Computed values

Si(111) capped by a monolayer of H, one on each topmost Si, etch step (*Si)GeI3 + I2(g) → *SiI + GeI4(g) (I2 breaking the last Ge-Si back bond), surface unit cell of 1.15 nm² / r2SCAN+rVV10 (remark: not checked against measurements) / energy of reaction between the separated reactants and the separated products: -1.20 eV
CrO(OH)⁻ + O dissociation channel of electron attachment to an isolated CrO₂(OH) molecule / ωB97M-V//ωB97X-D3(BJ) (remark: not checked against measurements; unsure, as CCSD(T) disagrees) / thermodynamic threshold energy at 0 K: 3.18 eV
SiICH₂CHCH₂_ad → SiCH₂CHCH₂_ad + I_ad on PtSi (011) (Si-terminated, axes b < a < c) / RPBE//rev-vdW-DF2 (remark: not checked against measurements) / ΔEr (each adsorbed species calculated separately): -0.36 eV
bare bixbyite-type In₂O₃(111), reaction InCl3(CH3CN)* + CH3CN(g) → InCl3(CH3CN)2* at a top In atom (originally bonded to 5 O), surface unit cell of 1.78 nm² / ωB97M-V//r2SCAN+rVV10 (remark: not checked against measurements; a state may be metastable) / ΔE_rxn for the ligand-uptake step: -0.98 eV
bare RuAl(110), surface Ru atom (bonded to 6 Al and 4 Ru, and to Si and Cl of the adsorbate; 0.2 Å above the adsorbate-free surface's top heavy atom) beside reacted SiHCl3 (split into Cl2Si (on Ru), H (on Ru) and Cl (on Al and Ru)), coverage 1.00 per nm² / r2SCAN ΔSCF on r2SCAN+rVV10 geometries (remark: its lab check passed, but had no case like this; its calibration, in a metal, may not carry over; other products may be lower) / binding energy of the Ru 3d5/2 photoemission line (zero at the Fermi level, calibrated using one measured line): 278.98 eV
In-Ga-O in the amorphous phase (In:Ga at. ratio 1:1), O atom (bonded to 1 In and 2 Ga; 2.47 Å from the defect) at interstitial H (charge +1; as a hydroxyl; nearest metals Ga at 2.4 Å, In at 2.6 Å, Ga at 2.9 Å, In at 3.0 Å and In at 3.2 Å) / DFT-r2SCAN (remark: such values missed their lab check; a learned potential made the glass) / ¹⁷O quadrupolar coupling constant C_Q: 4.51 MHz / electric field gradient asymmetry parameter: 0.13
In-Zn-O in the amorphous phase (In:Zn at. ratio 1:1), O vacancy holding two H (charge +1; as two H on metals; the missing O was bonded to 2 In and 1 Zn; nearest metals Zn at 1.8 Å, In at 2.1 Å, In at 2.2 Å, In at 3.2 Å and In at 3.4 Å) / LAK on r2SCAN geometries (remark: not checked against measurements; a learned potential made the glass; the structure isn't a minimum in HSE06; this form is never the stable one in HSE06) / standard deviation of the complete electron paramagnetic resonance line shape from hyperfine coupling to indium, gallium and hydrogen nuclei: 14.1 mT / RMS field spread σB of the whole In, Ga and H EPR hyperfine pattern about its center of gravity (largest single-nucleus contribution excluded): 10.8 mT / PR_spin (fraction of cell, ≈160 atoms): 0.093
bare Mo(110), Hf atom (bonded to 4 Cl, and to 4 Mo of the surface) of intact adsorbed HfCl4, coverage 0.89 per nm² / r2SCAN ΔSCF on r2SCAN+rVV10 geometries (remark: not checked against measurements; less sure for a transition metal in a compound) / Hf 4f7/2 chemical shift from hafnium bonded to 4 Cl in the free HfCl₄ molecule, vacuum-referenced by adding the adsorbate-free surface's work function: -4.44 eV / initial-state contribution to ΔCEBE(Hf 4f7/2) w.r.t. Hf bonded to 4 Cl in an isolated HfCl₄ molecule, with the work function φ of the adsorbate-free slab added: -1.13 eV / screening contribution to the Hf 4f7/2 binding energy shift with respect to Hf bound to 4 Cl in gaseous HfCl₄, with the work function of the adsorbate-free surface added: -3.31 eV
SiH₂I₂(ads) on TaSi₂(101̄2) with Si termination / optB88-vdW//rev-vdW-DF2 (remark: the same calculation in rev-vdW-DF2 missed its lab check on binding energies; some starts fell apart, so it may be short-lived) / ΔG_ads (harmonic approximation, 200 °C, 10 Pa): 0.15 eV / ΔG_ads (harmonic approximation, 300 °C, 10 Pa): 0.40 eV / ΔG_ads (harmonic approximation, 400 °C, 10 Pa): 0.66 eV
a-In–Ga–Zn–O with cation ratio In:Ga:Zn = 2:1:1, Ga atom (bonded to 4 O; 2.48 Å from the defect) at interstitial H (charge +1; as a hydroxyl; nearest metals Ga at 2.5 Å, Zn at 2.6 Å, In at 2.7 Å, Zn at 2.8 Å and In at 3.0 Å) / DFT-r2SCAN (remark: not checked against measurements; a learned potential made the glass; includes a lasting rearrangement of the glass; without the cell's charged background, about 0.2 eV higher per unit of positive charge; with the core hole its sign may differ) / ΔEB(Ga 1s, initial state) with respect to the pristine-film Ga average: 0.16 eV / initial-state Ga 1s core-level shift (CLS) from the same atom's binding energy in the pristine structure: 0.39 eV
clean Co(0001), reaction Hf(NMe2)4 → C8H23HfN4* + H* (by C-H scission; Hf(NMe2)4 = tetrakis(dimethylamido)hafnium) at a full inhibitor layer of aniline (bound by aniline → C6H6N* + ½ H2; 2.0 per nm²), surface cell area 1.47 nm², p = 10 Pa / transition-state theory on r2SCAN+rVV10 (remark: not checked against measurements; an unconfirmed saddle; assumes that the H is carried off; the inhibitors move aside, over an unknown barrier; with estimated vibrations) / log10 of the net rate per site in s⁻¹ at 150 °C, ignoring competing reactions: -2.5 / log10 of the net rate per site in s⁻¹ at 250 °C, ignoring competing reactions: -3.1 / log10 of the net rate per site in s⁻¹ at 350 °C, ignoring competing reactions: -3.5
clean TiN(100), bis(ethylbenzene)molybdenum adsorbed on a full inhibitor layer of butanethiol (bound by BuSH → C4H9S* + ½ H2; 5.6 per nm²), less one molecule per cell,, 1.78 nm² surface unit cell / transition-state theory on r2SCAN+rVV10 (remark: not checked against measurements; a structure isn't fully relaxed; its electronic state is in doubt; the reference layer relaxed to a lower form; with estimated vibrations) / Arrhenius activation energy for molecular desorption (250 °C): 0.61 eV / log10 of the prefactor of molecular desorption in s⁻¹ at 250 °C: 18.4 / decadic logarithm of the molecular desorption rate constant in s⁻¹ at 150 °C: 11.2 / decadic logarithm of the molecular desorption rate constant in s⁻¹ at 250 °C: 12.6
TaAs [I41md], free-standing 1.24 nm diameter [100] nanowire, 24 atoms per repeat, as Ta12As12, 300 K, current along the wire / RPBE on rescaled r2SCAN geometries (remark: not checked against measurements; partly reconstructed from the ideal cut; its moments gain little, and may vanish with more k-points) / ballistic Landauer conductance: 1.91 G₀ / Sharvin conductance per unit area: 0.120 ×10¹⁵ S/m² / specific ballistic conductance (G/A) divided by its bulk value: 2.95 / electrical conductivity normalized to the bulk value for the same constant relaxation time: 0.664 / relative contribution of the higher-conductance spin channel to the ballistic conductance: 61 %
freestanding (210)-oriented film of rocksalt MgO (Fm-3m, 26 cation layers thick), no adsorbates / r2SCAN+rVV10 (remark: not checked against measurements) / mean Bader charge of the cations in cation layer 1, counted inward from the surface and averaged over the two faces: 1.67 e / mean Bader charge of the cations in cation layer 2, counted inward from the surface and averaged over the two faces: 1.66 e / mean Bader charge of the cations in cation layer 3, counted inward from the surface and averaged over the two faces: 1.67 e / mean Bader charge of the cations in cation layer 4, counted inward from the surface and averaged over the two faces: 1.67 e / mean Bader charge of the cations in cation layer 5, counted inward from the surface and averaged over the two faces: 1.67 e / mean Bader charge of the cations in cation layer 6, counted inward from the surface and averaged over the two faces: 1.67 e
fluorinated monoclinic HfO₂(1̄11) with a surface F density of 18.3 × 10¹⁴ cm⁻², C atom (bonded to 3 H and O) of intact adsorbed MeOH, surface coverage 0.76 nm⁻² / PBEsol ΔSCF on r2SCAN+rVV10 geometries (remark: its lab check passed, but had no case like this; the surface is metastable, as it has a lower form; a bond of the surface opens) / C 1s binding energy (referenced to the vacuum level of the adsorbate-free surface, calibrated to one measured line): 292.85 eV
clean Si(001)-2×1, reaction SiH2Cl2(g) → SiHCl2* + H* (dissociative adsorption; SiHCl2 goes to the P atom and H to the Si atom) at the two atoms of one dimer (bare Si and bare P), 2.36 nm² cell / r2SCAN+rVV10 / Si-P internuclear distance across the new bond in the optimized product structure: 2.27 angstrom / H-Si internuclear distance across the new bond in the optimized product structure: 1.49 angstrom